Calculated properties

At the rev-vdW-DF2 level, CH3NCCH2* → CH3N* + CH2C* on Al-terminated Ni2Al3(10-11) (remark: the barrier may be far too high, as the path may not begin at the reactant's lowest pose) shows a d_TS(C-N), breaking bond of 2.27 Å, an imaginary frequency of the transition state (magnitude, rigid slab) of 92 cm-1, a net Bader charge of the adsorbate at the transition state of -3.13 e and a ΔE_ZPE‡ for the forward reaction of -0.10 eV.
According to PBEsol on r2SCAN geometries, rhodium diffusion via vacancies in TiSi2 (#63) (replacing titanium, paired with a titanium vacancy, with a < c < b) (remark: not checked against measurements) has a solute–vacancy binding energy (positive = attractive) of 0.16 eV.
At the binary-encounter-Bethe (BEB) theory on G0W0 levels//ωB97X-D3(BJ) level, gaseous MgH(OiPr) (name: hydrido(isopropoxo)magnesium) (remark: not checked against measurements) shows an electron-impact TICS at 70 eV of 14.2 Å², an electron-impact TICS at 100 eV of 13.6 Å², an electron-impact TICS at 200 eV of 10.7 Å², an electron-impact TICS at 500 eV of 6.20 Å² and an electron-impact TICS at 1000 eV of 3.74 Å².
At the PBEsol on rescaled r2SCAN geometries level, the O-O pair (interstitial O) in Mo (Im-3m) (108-site supercell) (remark: not checked against measurements; the interaction reaches far, so further shells and periodic images may matter; only an order of magnitude, with no vibrational entropy) shows an equilibrium log₁₀[c_pair/(c_1 c_2)] in dilute solution at 100 °C (c_1 and c_2 for unpaired atoms, all concentrations per host atom) of 12.2 and an equilibrium log₁₀[c_pair/(c_1 c_2)] in dilute solution at 400 °C (c_1 and c_2 for unpaired atoms, all concentrations per host atom) of 6.8.
At the transition-state theory on HSE06-D3(BJ)//r2SCAN+rVV10 level, the reaction O-H* + SiH3Cl → O-SiH3* + HCl (first ligand exchange) on hydroxylated α-Al2O3(0001), with 15.3 bridging OH per nm² (1.37 nm² cell) (remark: r2SCAN+rVV10 missed its lab check on barriers) shows a log10 of the rate constant (s⁻¹) for reaction from the adsorbed state at 300 °C of 6.1 and a log10 of the rate constant (s⁻¹) for reaction from the adsorbed state at 400 °C of 7.0.
At the r2SCAN molecular dynamics level, the N primary knock-on atom (PKA) in Si2N2O (sinoite structure, c < b < a, PKA bonded to 3 Si, 200-atom supercell, 0 K, recoil away from a neighbor about 3° off their bond axis, 60° from the direction to a bonded neighbor, 14° from the c axis, impact parameter 1.1 Å with the N atom 2.5 Å ahead, single trajectory, PKA energy 15.7 eV) shows a time of maximum E_pot of 41.1 fs, a PKA displacement magnitude Δr at maximum E_pot of 2.35 Å, a minimum N–N distance reached in the cell of 1.51 Å, a minimum N–O distance reached in the cell of 2.47 Å, a minimum N–Si distance reached in the cell of 1.51 Å and a minimum O–O distance reached in the cell of 2.77 Å.
At the r2SCAN+rVV10 level, the etch step (*N)SiF3 + HF(g) + HF(g) → *NH + HF(g) + SiF4(g) (HF breaking the last Si-N back bond, with a second HF as the proton's relay; once the site has reacted with 2 HF; the site also has a dative bond to *NH2) on β-Si3N4(10-10) with 4.5 NH2 and 4.5 NH per nm² (1.32 nm² cell) shows a change in supercell dipole along the outward surface normal, from the pre-reaction surface to the post-reaction surface free of gaseous products of 0.28 e Å.
According to r2SCAN+rVV10, Zr-doped layered hexagonal ZnO with charge-compensating cation vacancies (Zr on 4.17%, vacancies on 4.17% of cation sites), layers held flat (σ = 0, single SQS configuration, Zn44Zr2O48) has a volume per cation of 22.63 Å³ and a ratio of lattice constants c/a of 1.301.
At the HISS level, the Ga interstitial at the a-SiO2/a-InGaZnO4 interface, structural model 2 (0.9 Å into the amorphous InGaZnO4 from interface 2, bonded to 5 O at charge +3, bonded to 3 O + 1 Si at charge +1, Fermi level at the VBM of amorphous InGaZnO4, against α-Ga) (remark: one site in one model; includes a wider rearrangement of the stack; a hybrid's energy for a metal is a doubtful reference; not checked against measurements) shows a defect formation energy in charge state +1 of -2.46 eV.
At the optB88-vdW//rev-vdW-DF2 level, SiH4* → SiH3* + H* on acac-precovered Ir(211) (1.6 acac/nm²) (1.82 nm² cell, acac: acetylacetonate) (remark: not checked against measurements; the layer rearranges into a lower form than its reference; it may split as it lands; a bond is so stretched that an adsorbate may be little more than its pieces; the layer rearranges into a higher form than its reference, and a lower one may exist; an adsorbed state may be short-lived; the layer has a lower arrangement that the search missed; the search may have missed a lower arrangement of the layer) shows an energy of reaction with all species adsorbed separately of -2.42 eV.
According to LAK on r2SCAN geometries, a Zn atom (bonded to 4 O; 3.53 Å from the defect) at an O vacancy with one H 2.7 Å away (charge -1; as H on metal; the missing O was bonded to 2 In and 2 Zn; the metals nearest to the vacant site are In at 1.7 Å, Zn at 1.9 Å, In at 2.0 Å, Zn at 2.7 Å and Ga at 3.6 Å) in amorphous oxide with a metal composition of In:Ga:Zn = 5:1:6 (remark: such values missed their lab check; a learned potential made the glass; it may ionize in a larger cell; metals trap two of the electrons, and in HSE06 such forms are almost never as stable as charge +1; the sign means little, as η is near 1) has a ⁶⁷Zn quadrupolar coupling constant C_Q of 26.7 MHz.
At the r2SCAN ΔSCF on r2SCAN+rVV10 geometries level, a surface Si atom (bonded to 4 O, and to Cl of the adsorbate; 1.4 Å below the adsorbate-free surface's top heavy atom) beside intact adsorbed HfCp2Cl2 on dehydrated amorphous SiO2 with strained, exposed Si sites and 1.4 free OH/nm² (at a coverage of 0.69/nm²) (remark: its lab check passed, but had no case like this; one small patch, and a learned potential made the glass; the surface is metastable, as it has a lower form) shows a Si 2p3/2 BE (vs. E_vac of the adsorbate-free surface, one-point calibration to experiment) of 109.53 eV, a Si 2p3/2 binding energy shift relative to the substrate peak of 0.72 eV, an initial-state term of ΔE_B(Si 2p3/2) relative to the substrate line of 1.25 eV and a Si 2p3/2 XPS shift due to final-state effects, measured from the substrate's own peak of -0.53 eV.
At the HSE06 on r2SCAN geometries level, an O atom (bonded to 2 In, 1 Ga and 1 Zn; 2.99 Å from the defect) at an O vacancy (charge +2; the missing O was bonded to 2 In and 1 Ga; nearest metals In at 2.0 Å, Ga at 2.1 Å, Ga at 2.5 Å, In at 2.7 Å and Ga at 3.3 Å) in a-InGaZnO4 obtained at a quenching rate of 3 K ps⁻¹ (remark: such values missed their lab check; a learned potential made the glass) shows a C_Q (e²qQ/h) of ¹⁷O of -2.29 MHz.
According to LDA, polar orthorhombic (Pca21) HfO2 with Sc on 6.25% of the cation sites and W on 3.12% of the cation sites (stress-free, one quasi-random Hf29Sc2WO64 cell, uniform polarization reversal with the polar and spacer layers swapping roles) (remark: the same calculation in r2SCAN+rVV10 missed its lab check; another path to the same state is lower; real films switch at far lower fields) has a homogeneous-switching coercive field from the path's steepest slope, forward of 18.7 MV/cm and a backward-switching intrinsic E_c, from the steepest gradient of the energy–polarization path of 19.8 MV/cm.
According to DD-RSH-CAM, a gallium-on-lanthanum substitution in A-La2O3 has a nearest-neighbour Ga–O distance, charge state -2 of 2.04 Å and a magnitude of the Ga displacement from its lattice site for defect charge -2 of 0.53 Å.
According to HSE06, a tungsten-on-tin substitution in rutile SnO2 (#136) (charge +1, spin 1/2, about D2h symmetry, nucleus: O with 3 Sn at 2.06 to 2.08 Å, 3.8 Å from the atom with the most spin, mean of 4 alike) (remark: sensitive to the k-mesh) has an a_iso(¹⁷O) of -7.47 MHz, an anisotropic ¹⁷O hyperfine coupling constant b (A∥ = a + 2b) of -1.21 MHz, a ¹⁷O quadrupolar coupling constant C_Q of 6.72 MHz, an asymmetry of the EFG tensor of 0.12, a local spin population from Voronoi analysis of 0.007 electrons and an integrated s spin density inside the atomic PAW sphere of 0.001 electrons.